[r²SCAN molecular dynamics] slab of Si(100)-(2×1) with the dimer atoms capped by one OH each along one side of the row and one H each along the other, and 2.5 OH per nm² subsequently exchanged for F, recoil ejection of F from the surface, F recoil perpendicular to and away from the surface, site 0.60 Å below the outermost atom, 1 F–Si surface bond, cell area 1.18 nm², 0 K (remark: this method missed its lab check on differences between elements' cohesive energies): recoil energy threshold = 6.70 eV, ratio of threshold recoil energy to frozen-atom removal energy = 1.16
[DFT-r2SCAN] RuAl (Pm-3m), free-standing 1.33 nm diameter [111] nanowire, 54 atoms per repeat, as Al27Ru27 (remark: magnetic here, unlike the bulk, perhaps spuriously; functionals differ widely on its moments): N(E_F) = 0.785 states/(eV atom)